Calculated properties

Formula & Space group & Functional & Enthalpy of formation [eV per atom] \\
\hline
monoclinic ordered MgS0.5Te0.5 & Cm & r²SCAN & -1.3 \\